Calculated properties

- ZrZn₃ (space group Pmmn, no. 59): r2SCAN reflectance (450 nm) 38 %, reflectance (550 nm) 43 %, reflectance (633 nm) 50 %, reflectance (650 nm) 51 %
- copper cobaltite (CuCo₂O₄) (space group I4₁/amd, no. 141): r2SCAN+U field gradient Vzz (Cu) -20.5 ×10²¹ V/m², field gradient's asymmetry (Cu) 0.04, quadrupole coupling size (Cu) 109 MHz, highest NQR line (Cu) 54.4 MHz, field gradient Vzz (Co) 1.37 ×10²¹ V/m², field gradient's asymmetry (Co) 0.12